Calculated properties

## Ag(111)/C-terminated WC(0001) stack
r²SCAN+rVV10 results
separation work: 2.53 J m⁻²
effective work of adhesion min(W_sep, 2γ_metal): 2.48 J m⁻²
Young contact angle θY: 0 deg
separation between the metal and substrate slabs: 1.85 angstrom